* H:Si(110) with one H per top Si atom vs a-SiO2 (4.1 OH nm⁻²), initial uptake of methoxo(methyl)bis(methylcyclopentadienyl)hafnium with no inhibitor, precursor pressure of 10 Pa: transition-state theory on optB88-vdW//r2SCAN+rVV10 (no better than guessing on published processes) (remark: r2SCAN+rVV10 missed its lab check on sticking probabilities; first steps on ideal surfaces, not a film's selectivity; one patch of a glass that a learned potential made; the reference surface relaxed to a lower form; the slab has a lower form; this approach missed its lab check on selectivity) log10 of the uptake rate on H-terminated Si(110) over that on SiO2 (150 °C) -15.7, log10 of the uptake rate on H-terminated Si(110) over that on SiO2 (250 °C) -14.0, log10 of the uptake rate on H-terminated Si(110) over that on SiO2 (350 °C) -12.7